MnCu14Zn in Amm2, neutral Cu vacancy (site 6 of 7), 48-atom cell, from the pure elements | r²SCAN+rVV10 (remark: doubtful: it includes the strain energy of another functional's geometry) | defect formation energy 1.40 eV
β-CuI in P-3m1, free-standing 2D crystal, 3 layers | rVV10 | electron effective mass 0.25 m₀